Computed values

lutetium-doped Hf0.5Zr0.5O2 in the polar Pca2_1 phase, Lu on 6.25% of cation sites with compensating V_O on 1.56% of O sites (unstressed, a single quasi-random Hf15Zr15Lu2O63 supercell, uniform P reversal in which polar and spacer layers trade places) was studied in PBEsol (remark: not checked against measurements), where its switching barrier equals 48.2 meV per formula unit, its energy of the reversed state relative to the start, with the dopants left in place equals 14.7 meV per formula unit and its spontaneous polarization (half the charge switched along c) equals 49.7 μC/cm².